Calculated properties

DFT-r2SCAN gives AlVW (space group I4mm, no. 107) a ρph(300 K) in the ab plane of 33.12 μΩ·cm, a phonon-induced electrical resistivity in the c direction at 300 K of 27.62 μΩ·cm, an electron-phonon coupling strength λ of 0.330 and a conduction-electron mean free path at 300 K of 5.984 nm.
DFT-r2SCAN gives CaS2Sc (space group P63/mmc, no. 194) (at the lattice parameters of CaYS2) a ρph(300 K) in the ab plane of 45.01 μΩ·cm, a phonon-induced electrical resistivity in the c direction at 300 K of 48.21 μΩ·cm, an electron-phonon coupling strength λ of 0.409 and a conduction-electron mean free path at 300 K of 4.229 nm.
DFT-r2SCAN gives CuMoNi2 (space group P4/mmm, no. 123) a ρph(300 K) in the ab plane of 11.71 μΩ·cm, a phonon-induced electrical resistivity in the c direction at 300 K of 10.12 μΩ·cm, an electron-phonon coupling strength λ of 0.364 and a conduction-electron mean free path at 300 K of 9.733 nm.
DFT-r2SCAN gives B4TaV (space group P6/mmm, no. 191) a ρph(300 K) in the ab plane of 10.18 μΩ·cm, a phonon-induced electrical resistivity in the c direction at 300 K of 12.80 μΩ·cm, an electron-phonon coupling strength λ of 0.511 and a conduction-electron mean free path at 300 K of 7.169 nm.
DFT-r2SCAN predicts that YCuAs (space group P63/mmc) has a ρph(300 K) in the ab plane of 34.15 μΩ·cm, a phonon-induced electrical resistivity in the c direction at 300 K of 50.90 μΩ·cm, an electron-phonon coupling strength λ of 0.446 and a conduction-electron mean free path at 300 K of 4.633 nm.
DFT-r2SCAN gives HfPtZn4 (space group P6/mmm, no. 191) a ρph(300 K) in the ab plane of 19.37 μΩ·cm, a phonon-induced electrical resistivity in the c direction at 300 K of 13.17 μΩ·cm, an electron-phonon coupling strength λ of 0.313 and a conduction-electron mean free path at 300 K of 11.21 nm.
DFT-r2SCAN predicts that C2GeNb4Si (space group P-6m2, no. 187) has a ρph(300 K) in the ab plane of 23.76 μΩ·cm, a phonon-induced electrical resistivity in the c direction at 300 K of 18.04 μΩ·cm, an electron-phonon coupling strength λ of 0.393 and a conduction-electron mean free path at 300 K of 7.813 nm.
DFT-r2SCAN gives BaSr (space group P63/mmc, no. 194) (remark: doubtful) a ρph(300 K) in the ab plane of 67.87 μΩ·cm, a phonon-induced electrical resistivity in the c direction at 300 K of 67.46 μΩ·cm and a conduction-electron mean free path at 300 K of 6.858 nm.
DFT-r2SCAN gives Ag5AuIn2 (space group I4/mmm, no. 139) a ρph(300 K) in the ab plane of 7.061 μΩ·cm, a phonon-induced electrical resistivity in the c direction at 300 K of 6.864 μΩ·cm, an electron-phonon coupling strength λ of 0.399 and a conduction-electron mean free path at 300 K of 14.46 nm.
DFT-r2SCAN gives Nb2WVC4 (space group P3m1) (remark: doubtful) a ρph(300 K) in the ab plane of 77.48 μΩ·cm, a phonon-induced electrical resistivity in the c direction at 300 K of 388.0 μΩ·cm, an electron-phonon coupling strength λ of 1.927 and a conduction-electron mean free path at 300 K of 1.151 nm.
DFT-r2SCAN gives NiPt2Ta (space group I-4m2, no. 119) a ρph(300 K) in the ab plane of 12.49 μΩ·cm, a phonon-induced electrical resistivity in the c direction at 300 K of 10.46 μΩ·cm, an electron-phonon coupling strength λ of 0.192 and a conduction-electron mean free path at 300 K of 14.01 nm.
DFT-r2SCAN predicts that CdPt3 (space group P-6m2, no. 187) has a ρph(300 K) in the ab plane of 14.72 μΩ·cm, a phonon-induced electrical resistivity in the c direction at 300 K of 24.73 μΩ·cm, an electron-phonon coupling strength λ of 0.589 and a conduction-electron mean free path at 300 K of 5.353 nm.
DFT-PBEsol gives Cu6InSn (space group P-6m2, no. 187) (at the lattice parameters of Ni6InSn) a ρph(300 K) in the ab plane of 4.981 μΩ·cm, a phonon-induced electrical resistivity in the c direction at 300 K of 3.745 μΩ·cm, an electron-phonon coupling strength λ of 0.227 and a conduction-electron mean free path at 300 K of 19.55 nm.
DFT-r2SCAN gives ZrRu2Si2 (space group I4/mmm) (on the lattice of ZrNi2Si2) a ρph(300 K) in the ab plane of 16.45 μΩ·cm, a phonon-induced electrical resistivity in the c direction at 300 K of 11.16 μΩ·cm, an electron-phonon coupling strength λ of 0.484 and a conduction-electron mean free path at 300 K of 6.050 nm.
DFT-r2SCAN predicts that CaCuSi3 (space group I4mm) has a ρph(300 K) in the ab plane of 11.03 μΩ·cm, a phonon-induced electrical resistivity in the c direction at 300 K of 44.35 μΩ·cm, an electron-phonon coupling strength λ of 0.413 and a conduction-electron mean free path at 300 K of 12.81 nm.
DFT-r2SCAN gives SiTiV (space group I4/mmm, no. 139) a ρph(300 K) in the ab plane of 31.49 μΩ·cm, a phonon-induced electrical resistivity in the c direction at 300 K of 64.81 μΩ·cm, an electron-phonon coupling strength λ of 0.481 and a conduction-electron mean free path at 300 K of 3.321 nm.
DFT-r2SCAN gives Ge2Ir2Sr (space group I4/mmm, no. 139) a ρph(300 K) in the ab plane of 24.65 μΩ·cm, a phonon-induced electrical resistivity in the c direction at 300 K of 11.57 μΩ·cm, an electron-phonon coupling strength λ of 0.235 and a conduction-electron mean free path at 300 K of 12.98 nm.
DFT-r2SCAN predicts that CuIn4Ni2 (space group I4/mmm, no. 139) has a ρph(300 K) in the ab plane of 10.80 μΩ·cm, a phonon-induced electrical resistivity in the c direction at 300 K of 12.32 μΩ·cm, an electron-phonon coupling strength λ of 0.377 and a conduction-electron mean free path at 300 K of 10.40 nm.
DFT-PBEsol predicts that PdRh3 (space group I4/mmm, no. 139) has a ρph(300 K) in the ab plane of 8.114 μΩ·cm, a phonon-induced electrical resistivity in the c direction at 300 K of 11.54 μΩ·cm, an electron-phonon coupling strength λ of 0.383 and a conduction-electron mean free path at 300 K of 5.764 nm.
DFT-r2SCAN gives CuGe2RuSr (space group I-4m2, no. 119) a ρph(300 K) in the ab plane of 33.17 μΩ·cm, a phonon-induced electrical resistivity in the c direction at 300 K of 62.50 μΩ·cm, an electron-phonon coupling strength λ of 0.505 and a conduction-electron mean free path at 300 K of 3.915 nm.
DFT-r2SCAN gives CNZr2 (space group I41/amd, no. 141) a ρph(300 K) in the ab plane of 12.07 μΩ·cm, a phonon-induced electrical resistivity in the c direction at 300 K of 19.12 μΩ·cm, an electron-phonon coupling strength λ of 0.436 and a conduction-electron mean free path at 300 K of 9.316 nm.
DFT-PBEsol predicts that CaMg3 (space group P63/mmc, no. 194) (at the lattice parameters of Mg3Y) has a ρph(300 K) in the ab plane of 10.66 μΩ·cm, a phonon-induced electrical resistivity in the c direction at 300 K of 14.35 μΩ·cm, an electron-phonon coupling strength λ of 0.269 and a conduction-electron mean free path at 300 K of 11.58 nm.
DFT-r2SCAN predicts that As2CoLaRu (space group I-4m2, no. 119) has a ρph(300 K) in the ab plane of 47.95 μΩ·cm, a phonon-induced electrical resistivity in the c direction at 300 K of 28.34 μΩ·cm, an electron-phonon coupling strength λ of 0.428 and a conduction-electron mean free path at 300 K of 5.063 nm.
DFT-r2SCAN predicts that CaGa3Ir (space group I4mm, no. 107) has a ρph(300 K) in the ab plane of 23.77 μΩ·cm, a phonon-induced electrical resistivity in the c direction at 300 K of 32.47 μΩ·cm, an electron-phonon coupling strength λ of 0.761 and a conduction-electron mean free path at 300 K of 4.994 nm.